Calculated properties

When Re on Ge's site in cristobalite-like GeSe2 in I-42d is calculated with r2SCAN+rVV10 with HSE06 band edges (remark: spin-orbit coupling matters here, and is left out; less sure for a partly filled d or f shell), the transition level above valence band (+1/0) is 0.88 eV and the transition level below conduction band (+1/0) is 1.50 eV.
When an Al self-interstitial (Al_i) in wurtzite AlN in P6_3mc, hexagonal (spin magnetic moments of 0 and 1 μB in charge states +1 and 0, respectively) is calculated with r²SCAN (remark: this method missed its lab check), the transition level above valence band (+1/0) is 4.46 eV and the transition level below conduction band (+1/0) is 0.44 eV.
When the complex formed by Mg replacing Si and a vacancy on the Si sublattice (Mg_Si–V_Si) in 4H-SiC (Si_k–Si_k site pair, M(q = 0) = 0 μ_B, M(q = -1) = 1 μ_B, with the q = 0 state metastable) is calculated with HSE (remark: the same atoms are lower as another defect; may be a broken-symmetry spin state), the transition level above valence band (0/-1) is 0.66 eV and the transition level below conduction band (0/-1) is 2.48 eV.
When vanadium replacing Mg in rutile MgF2 is calculated with HSE (remark: less sure for a partly filled d or f shell; the host's gap may be too narrow; this method missed its lab check), the transition level above valence band (+2/+1) is 2.04 eV, the transition level below conduction band (+2/+1) is 7.43 eV, the transition level above valence band (+1/0) is 5.04 eV and the transition level below conduction band (+1/0) is 4.43 eV.
We ran r²SCAN on interstitial Al in amorphous GeSe (average of the lowest-energy sites of the cells) (remark: not checked against measurements; a learned potential made the glass) and found that its transition level above valence band (+3/+1) is 0.00 eV.
We ran HISS on Ag replacing Si (Ag_Si) in alpha-quartz SiO2 (spin magnetic moments of 0 and 1 μB in charge states -1 and -2, respectively) (remark: this method missed its lab check) and found that its transition level above valence band (-1/-2) is 5.13 eV and its transition level below conduction band (-1/-2) is 3.84 eV.
We ran r²SCAN on the complex formed by Hf replacing Al and La replacing Al (Hf_Al–La_Al) in sapphire (Al2O3) (minimum-energy configuration at every charge state) (remark: its two charges lie on unlike sites or axes; not checked against measurements) and found that its transition level above valence band (0/-1) is 6.54 eV, its pressure coefficient of the transition level's height above the valence band (0/-1) is 20 meV/GPa and its pressure coefficient of the transition level's depth below the conduction band (0/-1) is 30 meV/GPa.
When an interstitial W atom (W_i) in indium aluminum phosphide InAl3P4 in P-43m, cubic (alloy with ordered site occupancies) is calculated with G0W0@r2SCAN + r2SCAN relaxation energies (remark: a lower state may be missing; spin-orbit coupling matters here, and is left out; less sure for a partly filled d or f shell; the host's gap may be too narrow; not converged with the cell's size; not checked against measurements), the transition level above valence band (+1/0) is 1.43 eV.
When Pd replacing Ti (Pd_Ti) in lead zirconium titanium oxide Pb2ZrTiO6 in R3m, rhombohedral is calculated with DD-RSH-CAM (remark: less sure for a partly filled d or f shell; a charge may not be stable), the transition level above valence band (-2/-3) is 2.84 eV, the transition level below conduction band (-2/-3) is 1.57 eV, the transition level above valence band (-3/-4) is 2.90 eV and the transition level below conduction band (-3/-4) is 1.52 eV.
We ran r²SCAN on the complex formed by Ti replacing Hf and an interstitial Li atom (Ti_Hf–Li_i) in monoclinic HfO2 in P2_1/c, monoclinic (spin magnetic moments of 1 and 2 μB in charge states 0 and -1, respectively) (remark: this method missed its lab check) and found that its transition level above valence band (0/-1) is 4.05 eV and its transition level below conduction band (0/-1) is 0.54 eV.
When B replacing O (B_O) in wurtzite ZnO in P6_3mc, hexagonal is calculated with r2SCAN with HSE06 band edges (remark: an unsure finite-size correction; the host's gap may be too narrow; the carriers probably lie mostly on the host's atoms), the transition level above valence band (+5/+3) is 0.52 eV and the transition level below conduction band (+5/+3) is 2.02 eV.
We ran rev-vdW-DF2 on substitutional Si on the Sn site in a freestanding puckered SnS monolayer (remark: the same atoms are lower as another defect; an unsure charge correction; such values missed their lab check) and found that its transition level above valence band (0/-2) is 2.01 eV, its transition level below conduction band (0/-2) is -0.51 eV and its transition level relative to the vacuum level (0/-2) is -2.78 eV.
We ran DD-PBE0 on r2SCAN geometries on an extra Co atom in amorphous Zn2SiO4 (mean over cells' lowest sites) (remark: not checked against measurements; a learned potential made the glass) and found that its transition level above valence band (+3/+2) is 1.10 eV.
We ran DD-RSH-CAM on Mo replacing Al (Mo_Al) in luzonite-type Ga3AlAs4 (alloy with ordered site occupancies) (remark: less sure for a partly filled d or f shell) and found that its transition level above valence band (+1/0) is 0.89 eV, its transition level below conduction band (+1/0) is 1.00 eV, its transition level above valence band (0/-1) is 1.40 eV and its transition level below conduction band (0/-1) is 0.49 eV.
When Hf on Si's site next to Mg on Si's site in beta-Si3N4 in P63/m (in its lowest form at each charge) is calculated with r²SCAN (remark: its two charges lie on unlike sites or axes; one charge would lose its carrier to a band; not checked against measurements), the transition level above valence band (0/-1) is -0.06 eV, the pressure coefficient of the transition level's height above the valence band (0/-1) is 9 meV/GPa and the pressure coefficient of the transition level's depth below the conduction band (0/-1) is 5 meV/GPa.
We ran HSE on Be replacing B (Be_B) in h-BN in P6_3/mmc, hexagonal (spin magnetic moments of 1 and 0 μB in charge states 0 and -1, respectively) and found that its transition level above valence band (0/-1) is 0.68 eV and its transition level below conduction band (0/-1) is 4.86 eV. Measurements on BN (cubic, F-43m) find a defect level above the valence band of 0.23 eV (single crystal, for Be, 298 to 873 K, acceptor, activation energy from resistance slope, resistance vs temperature) and a defect level above the valence band of 0.23 eV (for Be, acceptor, activation energy).